First-principles data

A La atom occupying a Sr lattice site in BaSrAl₄ in F4̄3m, no. 216 (1/4 substitution) was studied in HISS+SOC, where its density of states within about 0.4 eV of the Fermi level equals 0.406 states/eV per atom.
A Sn atom occupying an In lattice site in HfPdIn in P31m, no. 157 (1/9 substitution) was studied in r2SCAN+SOC (remark: doubtful: it includes the strain energy of another functional's geometry), where its substitution energy equals 0.01 eV.
a ScCuSe₂(110) slab in C2/m, no. 12 (slab thickness = 11.1 Å) was studied in r²SCAN, where its electron affinity equals 4.11 eV.
A neutral Mg-on-Ti antisite in MgTiZn6 in P4/mmm (32-atom cell) was studied in AM05, where its density of states within about 0.4 eV of the Fermi level equals 0.452 states/eV per atom.